DFT results

## LaTl5Te4 in C2/m, (010)-oriented surface, 4.6 Å slab
HSE06 results
conduction band minimum below the vacuum level: 3.0 eV

## Ba2Au in Fd-3m
GGA-PBEsol results
mean density of states in a window of roughly ±0.4 eV centred on E_F: 0.871 states/eV per atom
VRH shear modulus G: 5.59 GPa
VRH-averaged elastic modulus E: 14.61 GPa
single-crystal elastic constant C11: 18.03 GPa
single-crystal elastic constant C12: 9.76 GPa
single-crystal elastic constant C44: 6.85 GPa

## trirutile MgBi2O6, nitrogen-for-oxygen substitution (site 1 of 2), 1 of 24 replaced
r²SCAN+D3(BJ)-ATM results
total spin magnetic moment of the cell: 1 μ_B
max. atomic spin moment m_s: 0.856 μ_B

## Ga4BAs5 in R3m
PBEsol+D3(BJ) results
calculated energy of the lowest unoccupied state relative to the highest occupied state: 0.035 eV

## V2Ir3Pt3 in P-6m2, neutral antisite iridium on the platinum sublattice, 24-atom cell, μ_i = μ_i(pure element)
OFR2 results
remark: doubtful: it includes the strain energy of another functional's geometry
E_form: -0.2 eV

## CuGe3As4 in Pmn21, gallium-for-arsenic substitution (site 1 of 3), 1 of 16 replaced
HISS results
mean density of states in a window of roughly ±0.4 eV centred on E_F: 0.229 states/eV per atom

## InGa2N2As in P3m1
SevenNet-l3i5 (machine-learned potential) results
cell volume per atom: 17 A^3/atom

## Al2SSe2 in Imm2, (110)-oriented surface, 10.8 Å slab
HSE06 results
conduction band minimum below the vacuum level: 3.8 eV

## Zr4FeAg in P4/mcc, (101) surface, 8.4 Å film
r²SCAN results
mean density of states in a window of roughly ±0.2 eV centred on E_F: 1.028 states/eV per atom

## BaSrAu2As2 in I-4m2
HSE06 results
cell volume per atom: 27 A^3/atom

## Cs2U2O7 in C2/m, neutral O vacancy (3-fold site), 33-atom cell, from the pure elements
r²SCAN results
remark: doubtful: it includes the strain energy of another functional's geometry
E_form: 5.2 eV

## SrSeO4 in Cmcm
HSE06 results
calculated E_g^dir: 6.417 eV

## Nb2InC MAX phase in P63/mmc, neutral C vacancy, 32-atom cell
GGA-PBEsol results
mean density of states in a window of roughly ±0.4 eV centred on E_F: 0.499 states/eV per atom

## PtSnS in Pca21, (100)-oriented surface, 6.1 Å slab
HSE06 results
E_surf: 0.6 J/m2

## MoP in P3m1
HISS results
mean density of states in a window of roughly ±0.4 eV centred on E_F: 0.320 states/eV per atom

## Hf2Zr2SSe7 in P3m1, neutral vacant selenium site (site 5 of 7), 48-atom cell, μ_i = μ_i(pure element)
r²SCAN+rVV10 results
E_form: 4.2 eV